DFT results

ordered HgSe0.5S0.5 (space group P-4m2, tetragonal); Stillinger-Weber (force field); alloy formation enthalpy from the F-43m parent compounds HgS and HgSe: 3.658 meV atom⁻¹